| crystal | case | theory | remark | result |
|---|---|---|---|---|
| oxygen vacancy in amorphous indium–zinc oxide (In:Zn atomic ratio 1:3) | realization no. 2 of the 153-atom cell | DD-PBE0 + transition-state theory with r2SCAN prefactors | a learned potential made the glass; not checked against measurements | log10 of the diffusivity's Arrhenius prefactor in cm²/s (charge +2, 100 to 400 °C) -0.6 |
| a-In-Ga-Zn-O (In:Ga:Zn = 1:3:6) containing an H_i defect | realization no. 3 of the 154-atom cell | HSE06 + transition-state theory with r2SCAN prefactors | a learned potential made the glass; the activation energy is too high, to judge by measurements | log10 of the diffusivity's Arrhenius prefactor in cm²/s (charge +1, 100 to 400 °C) -1.8 |
| H at an interstitial site in amorphous Ga-Zn oxide (Ga:Zn = 2:1 at. ratio) | realization no. 4 of the 168-atom cell | HSE06 (relaxed in HSE06) + transition-state theory with r2SCAN prefactors | a learned potential made the glass; the activation energy is too high, to judge by measurements | log10 of the diffusivity's Arrhenius prefactor in cm²/s (charge +1, 100 to 400 °C) -0.4 |
| a-In-Ga-Zn-O (In:Ga:Zn = 4:1:1) containing an H_i defect | realization no. 1 of the 174-atom cell | HSE06 (relaxed in HSE06) + transition-state theory with r2SCAN prefactors | a learned potential made the glass; the activation energy is too high, to judge by measurements | log10 of the diffusivity's Arrhenius prefactor in cm²/s (charge +1, 100 to 400 °C) -0.8 |